Calculated properties

Cd2GeSe4 (I-42m); MACE-MPA-0 (machine-learned potential); minimum optical phonon frequency ω_min at the Γ point (imaginary modes negative) 49.96 cm-1